ordered Sn0.125Si0.875C (P3m1) by r2SCAN+SOC (remark: doubtful: it includes the strain energy of another functional's geometry) → E_form -0.14 eV atom⁻¹